Q: What does TM give for a sodium dopant on a titanium site in cubic titanium trialuminide (substitution level 1/8)?
A: The electronic DOS in a window of about ±0.4 eV centered on the Fermi energy is 0.479 states/eV per atom.

Task: estimate the r2SCAN result for the Au7Ag2In2 (110) surface in C2/m, monoclinic (18.6 Å slab).
Answer: surface energy σ 0.9 J m-2

Q: What does r2SCAN+SOC give for the TaAuAl (001) surface in P4/nmm, tetragonal (8.7 Å slab)?
A: The electronic DOS in a window of about ±0.2 eV centered on the Fermi energy is 0.422 states/eV per atom.

Q: What does HSE12s give for Ta5Pt3 in Cmmm, orthorhombic?
A: The electronic DOS in a window of about ±0.4 eV centered on the Fermi energy is 0.599 states/eV per atom.

Q: What does PBEsol give for Ga4AlAsSb4 in Cm?
A: The bulk modulus B is 55 GPa.

Q: What does PBEsol give for the (110) surface of MnCo4Al5 in P4/mmm (6.0 Å film)?
A: The mean nearest-neighbour distance is 2.412 Å, the film thickness (nucleus to nucleus) is 4.201 Å and the shortest nearest-neighbor distance is 2.353 Å.

Q: What does LDA give for the cubic cesium hafnium bromide (111) surface (12.4 Å slab)?
A: The electron affinity χ is 3.2 eV.

Task: estimate the HSE06 result for the HfZr4C4N (110) surface in I4/mmm, tetragonal (9.3 Å slab).
Answer: theoretical electronic band gap 0.0 eV